When rock-salt InAs [Fm-3m] (-4.5% uniaxial strain along [110]) is calculated with GFN1-xTB (tight binding), the strain energy is -2.299 meV/atom and the uniaxial stress σ (positive in tension) is 0.652 GPa.